With PBEsol, we obtain for FeNiF6 [#148] (at 4 GPa) a density of states within about 0.2 eV of the Fermi level of 0.269 states/eV per atom, a spin polarisation near the Fermi level of 66.37 % and a largest spin moment on one atom of 3.488 μB.